formula, symmetry, functional, calculated smallest direct gap [eV]
MgCdHgTe3, Imm2, PBEsol, 0.592